Simulation summary

Formula, Symmetry, System, Method, Remark, Result, observed
CsLiBr2, P4/nmm, -, HSE06@PBE, -, computed band gap 5.17 eV, -
monoclinic Sn2Pb3Se3S2, Cm, -, hybrid DFT (HSE06), doubtful: it includes the strain energy of another functional's geometry, energy of mixing from Pb3Sn2S5 and Pb3Sn2Se5 in the C2/m structure 1.676 meV/atom, -
trigonal Al3Cu, P-3m1, "V_Al⁰ (next to 9 Al and 3 Cu), supercell size: 36 atoms", DFT (PBEsol), -, density of states within about 0.4 eV of the Fermi level 0.365 states/eV per atom, -
rhombohedral ZnCl2, R-3m, "nanosheet, 1 layer thick", PBE+D3(BJ), -, electron affinity 3.24 eV, -
PtTiSi2, -, "(010)-oriented film, ~13 Å thick, indexed on the ordered crystal's axes, outermost Pt replaced by Pd", DFT (PBE), -, density of states within about 0.2 eV of the Fermi level 0.507 states/eV per atom, -
C40 NbSi2, P6_222, -, DFT (PBEsol), -, formation energy -0.66 eV per atom, "formation enthalpy -32.1 kcal/mol, or -0.464 eV/atom (298 K)"
orthorhombic Nb3CN2, Immm, -, DFT (PBEsol), doubtful: it includes the strain energy of another functional's geometry, formation energy -1.03 eV per atom, -
hexagonal RuPdSi, P-62m, -, DFT (PBE), doubtful: it includes the strain energy of another functional's geometry, formation energy -0.38 eV per atom, -
monoclinic Zr2Se3S, Cm, "nanosheet, 2 ML", PBE+D3(BJ), -, electron effective mass 0.38 electron masses, -
trigonal VHf2N3, P-3m1, "Zr_Hf (site 1 of 2), 25% Zr doping", DFT (r2SCAN), doubtful, lattice constant c 14.98 Å; mean distance from the doped site to its 6 nearest neighbours 2.262 Å, -
PbSnS2, Amm2, "(010) surface, 4.1 Å film", DFT (r2SCAN), -, surface energy 0.21 J/m², -
hexagonal MoHfN2, P-6m2, "(11-20) face, film thickness 5.5 Å", DFT (r2SCAN), doubtful: it includes the strain energy of another functional's geometry, surface energy 1.16 J/m², -
Sn2S3Se, P21/m, "sheet, 1 layer", SevenNet-0+D3(BJ) (machine-learned potential), -, cleavage energy 0.29 J/m², -
monoclinic ZnCdMg2O4, C2/m, -, DFT (r2SCAN), doubtful: it includes the strain energy of another functional's geometry, formation energy -2.16 eV per atom, -
cubic Cu8O2SeS, F-43m, -, PBE+U, doubtful: it includes the strain energy of another functional's geometry, energy of mixing from Cu4OS and Cu4OSe in the P-43m structure 6.715 meV/atom, -
cubic MoGe, P2_13, "(001) face, film thickness 7.4 Å", DFT (PBEsol), -, work function 4.26 eV, -
Si, -, "(110) face, d_slab = 17.4 Å, hydrogen termination", DFT (PBEsol), doubtful: it includes the strain energy of another functional's geometry, surface energy relative to the bulk and H2 molecules 0.189 J/m², -
Nb2CP, P63/mmc, "neutral Nb vacancy, 32-atom cell", SCAN, -, density of states within about 0.4 eV of the Fermi level 0.263 states/eV per atom, -
orthorhombic Ni2PdPt, Pmmm, "(110) face, film thickness 6.5 Å", DFT (LDA), doubtful: it includes the strain energy of another functional's geometry, surface energy 2.18 J/m², -
orthorhombic NiTiSi2, Pmn2_1, "(100) face, film thickness 7.6 Å", DFT (PBE), doubtful: it includes the strain energy of another functional's geometry, surface energy 1.33 J/m², -
trigonal CuIrCs4C4, P-3m1, -, DFT (PBEsol), -, density 4.986 g/cm³; mean distance to the nearest neighbour 2.210 Å; lattice constant a 5.634 Å; lattice constant c 10.12 Å; mean distance from Cs to its 12 nearest neighbours 3.612 Å, -
orthorhombic AlBN2, Pmc2_1, "(010) face, film thickness 15.1 Å", DFT (PBE), -, surface energy 2.72 J/m², -
WSeTe, P63mc, "sheet, 2 layers", rVV10, -, mean distance to the nearest neighbour 2.645 Å; height between the outermost atoms 10.40 Å; mean spacing of the layers 6.869 Å, -
Ge4NF4Cl, Cm, "sheet, 1 layer", rVV10, doubtful, hole mass (harmonic mean over directions) 2.073 m_e, -